{"formula": "gaseous Ir(hfac)(CO)2", "case": "name: dicarbonyl(hexafluoroacetylacetonato)iridium", "xc": "G0W0@ωB97X-D3(BJ)//ωB97X-D3(BJ)", "remark": "not checked against measurements", "BE of occupied level 31 (levels counted from the highest, degeneracies grouped) [eV]": 25.0, "BE of occupied level 32 (levels counted from the highest, degeneracies grouped) [eV]": 26.1, "BE of occupied level 33 (levels counted from the highest, degeneracies grouped) [eV]": 33.3, "BE of occupied level 34 (levels counted from the highest, degeneracies grouped) [eV]": 35.2, "BE of occupied level 35 (levels counted from the highest, degeneracies grouped) [eV]": 38.6}
{"formula": "gaseous Ir(Me-amd)2", "case": "name: bis(N,N'-dimethylacetamidinato)iridium", "xc": "G0W0@ωB97X-D3(BJ)//ωB97X-D3(BJ)", "remark": "not checked against measurements", "BE of occupied level 31 (levels counted from the highest, degeneracies grouped) [eV]": 26.2, "BE of occupied level 32 (levels counted from the highest, degeneracies grouped) [eV]": 28.8}